Calculated properties

r2SCAN on r2SCAN+rVV10 geometries gives a B atom (in a molecule with no bond to the surface; bonded to 4 H and B; one of 2 alike) of intact adsorbed B2H6 on bare a-InGaZnO4 surface (coverage 0.86 per nm²) (remark: one small patch, and a learned potential made the glass; at best metastable, as a reacted form is lower) a net Bader charge of the boron atom in the ground state of 1.83 e, a B Bader charge (core-hole state, incl. hole charge) of -0.05 e, an extra electrons in the adsorbate's Bader volumes with the core hole relative to the ground state (overestimate of charge transfer) of 0.24 and a max–min spread in initial-state B 1s chemical shifts among like atoms of 0.32 eV.